Simulation summary

- CaIr2B2(0 1 0) surface [Fddd], d_slab = 6.9 Å: LDA (remark: doubtful: it includes the strain energy of another functional's geometry) surface energy 2.24 J m-2
- Ag3Cd2BiO6(0 1 0) surface [C2/m], d_slab = 15.2 Å: r2SCAN surface energy 0.63 J m-2
- Pd2Au8Ag(1 1 0) surface [C2/m], d_slab = 7.8 Å: PET-MAD-S 1.6 (machine-learned potential) surface energy 1.24 J m-2
- Au4Cu(1 0 1) surface [I4/mmm], d_slab = 8.5 Å: SOGGA (remark: doubtful: it includes the strain energy of another functional's geometry) surface energy 1.44 J m-2 [expt.: Cu0.2Au0.8 (alloy): mean surface energy = 1.14 J/m² (1123 K)]
- ZrCuGa(11-20) surface [P-6m2], d_slab = 8.3 Å: PBEsol (remark: doubtful: the cells may differ in a second way, such as a distortion that only some of them made, so their differences needn't come from the stated change) surface energy 2.08 J m-2
- SrAuBi(11-20) surface [P6_3mc], d_slab = 4.8 Å: PET-OMat-S (machine-learned potential) surface energy 0.50 J m-2
- TiPd3Zn2(1 1 0) surface [P4/mmm], d_slab = 8.1 Å: HSE03 (remark: doubtful: it includes the strain energy of another functional's geometry) surface energy 1.54 J m-2
- Pt2Cu5 [C2/c], (001) surface, 17.0 Å film: PBEsol surface energy 2.22 J m-2